Calculations on a P atom occupying a S lattice site in cubic aurous sulfide (Au2S) (Pn-3m, no. 224) (1 of 8 replaced) with DFT (LDA) (remark: doubtful: it includes the strain energy of another functional's geometry) yield a substitutional energy of 1.53 eV.

Calculations on a Br atom occupying a Cl lattice site in zinc-blende cuprous chloride (1 of 16 replaced) with DFT-r2SCAN yield a substitutional energy of 0.25 eV.

Calculations on an Al atom occupying a Si lattice site in orthorhombic Ge2N4Si (Imma, no. 74) (1 of 4 replaced) with SevenNet-0 (machine-learned potential) yield a substitutional energy of 0.59 eV.

Calculations on an Al atom occupying a Si lattice site (site 2 of 2) in triclinic GeO8Si2Sn (P1, no. 1) (1 of 4 replaced) with DFT (LDA) (remark: doubtful: it includes the strain energy of another functional's geometry) yield a substitutional energy of 2.80 eV.

With DFT-PBE, we obtain for an Al atom occupying a Ge lattice site in tetragonal GeSiTi2Y2 (P4mm, no. 99) (1 of 4 replaced) (remark: doubtful: it includes the strain energy of another functional's geometry) a substitutional energy of 1.55 eV.

Calculations on a Sb atom occupying a Si lattice site (next to 1 C) in trigonal CGe2Si3 (P3m1, no. 156) (1 of 12 replaced) with DFT-PBEsol yield a substitutional energy of 1.67 eV.

Calculations on V substituting for Sn in SnSi2Ge3 (P3m1) (1 in 4) with PET-OMat-S (machine-learned potential) yield a substitutional energy of 1.77 eV.

Calculations on an Al atom occupying a Zn lattice site (site 3 of 4) in orthorhombic MgO8Zn7 (Amm2, no. 38) (1 of 14 replaced) with DFT-PBEsol yield a substitutional energy of -2.85 eV.

Calculations on an As atom occupying a Se lattice site (site 2 of 3) in trigonal Hf2Se3Te (P3m1, no. 156) (1 of 12 replaced) with PET-OMat-S (machine-learned potential) (remark: doubtful: it includes the strain energy of another functional's geometry) yield a substitutional energy of 1.96 eV.

With DFT (LDA), we obtain for Sn substituting for Si (next to 4 Al, 2 In and 3 Mg) in MgInAl2Si2 (Pmn21) (1 in 8) a substitutional energy of 0.18 eV.

Calculations on an In atom occupying an Al lattice site (site 1 of 3) in monoclinic AlGaN2 (Cm, no. 8) (1 of 9 replaced) with LAK (remark: doubtful: it includes the strain energy of another functional's geometry) yield a substitutional energy of 3.42 eV.

Calculations on an Al atom occupying an In lattice site in damiaoite (In2Pt) (1 of 16 replaced) with PET-OMat-S (machine-learned potential) yield a substitutional energy of -0.27 eV.

With DFT-PBEsol, we obtain for Ni substituting for Co in Co2ZrSi2 (I4/mmm) (1 in 10) a substitutional energy of 0.09 eV.

Calculations on P substituting for N in wurtzite GaN (P63mc) (1 in 18) with DFT-PBE (remark: doubtful: it includes the strain energy of another functional's geometry) yield a substitutional energy of 1.69 eV.

With DFT-PBEsol, we obtain for a Sn atom occupying an Al lattice site in trigonal AlAsGa2N2 (P3m1, no. 156) (1 of 4 replaced) a substitutional energy of 3.13 eV.

With r2SCAN+rVV10, we obtain for Zn substituting for In in a sheet of InGaSe2 (1 in 8) (remark: doubtful: it includes the strain energy of another functional's geometry) a substitutional energy of 0.82 eV.

Calculations on an In atom occupying a Cd lattice site in rhombohedral CdHgSeTe (R3m, no. 160) (1 of 7 replaced) with PBEsol+D3 (remark: doubtful: it includes the strain energy of another functional's geometry) yield a substitutional energy of 0.54 eV.

Calculations on a Si atom occupying a P lattice site in cubic titanium(IV) pyrophosphate (Pa-3, no. 205) (1 of 8 replaced) with DFT-PBEsol yield a substitutional energy of 0.82 eV.

With DFT-r2SCAN, we obtain for an Au atom occupying a Mg lattice site in hexagonal C2MgY2 (P-6m2, no. 187) (1 of 7 replaced) (remark: doubtful: it includes the strain energy of another functional's geometry) a substitutional energy of 0.77 eV.

Calculations on a Ga atom occupying a Sn lattice site in stannite-type copper zinc tin sulfide (1 of 4 replaced) with PET-OMAD-S (machine-learned potential) yield a substitutional energy of -0.78 eV.

Calculations on a vanadium atom occupying a W lattice site in trigonal MoSe2Te2W (P3m1, no. 156) (1 of 4 replaced) with SCAN (remark: doubtful: it includes the strain energy of another functional's geometry) yield a substitutional energy of -0.73 eV.

Calculations on a Sn atom occupying a Sc lattice site in trigonal Ge2Sc2Te5 (P-3m1, no. 164) (1 of 8 replaced) with DFT (LDA) (remark: doubtful: it includes the strain energy of another functional's geometry) yield a substitutional energy of 2.49 eV.

Calculations on a Ni atom occupying a Cu lattice site in trigonal Al6Cu2Ru (P-3m1, no. 164) (1 of 8 replaced) with DFT-PBEsol yield a substitutional energy of -0.77 eV.

With PBE+D3, we obtain for Pb substituting for Ga in GaAlAsSb (Pmm2) (1 in 8) (remark: doubtful: it includes the strain energy of another functional's geometry) a substitutional energy of 1.17 eV.